DFT results

Within DFT-r2SCAN, ordered AlP0.8As0.2 in I-4m2 (uniaxially strained by -3.6% along [100]) is found to have a cell parameter along the c axis of 28.01 Å, a density of 2.699 g cm⁻³, a mean nearest-neighbor separation of 2.358 Å, a smallest first-neighbour distance of arsenic of 2.409 Å, a longest As–X distance (X = first-shell neighbor) of 2.427 Å and an avg. transverse strain ε_T of 0.867 %. Within DFT-r2SCAN, CsKHfF6 in P312 (remark: doubtful: two programs disagree under PBEsol) is found to have a cell parameter along the c axis of 5.793 Å and a Hf-site bond length averaged over the 6 nearest neighbours of 2.007 Å. SrCu2Te2 in I4/mmm (uniaxially strained by +2.4% along [100]) was studied in DFT-HSE06, where its cell parameter along the c axis equals 14.07 Å, its density equals 6.210 g cm⁻³, its mean nearest-neighbor separation equals 2.846 Å, its smallest first-neighbour distance of copper equals 2.678 Å, its longest Cu–X distance (X = first-shell neighbor) equals 2.989 Å and its avg. transverse strain ε_T equals -0.410 %. Within DFT-r2SCAN, TiAu2 in I4/mmm (uniaxially strained by +2.4% along [100]) is found to have a cell parameter along the c axis of 8.576 Å, a density of 14.51 g cm⁻³, a mean nearest-neighbor separation of 2.809 Å, a smallest first-neighbour distance of gold of 2.809 Å, a longest Au–X distance (X = first-shell neighbor) of 2.878 Å and an avg. transverse strain ε_T of -1.230 %. As measured, unstrained TiAu2 (C11b, I4/mmm) has a = 3.419, c = 8.514 Å.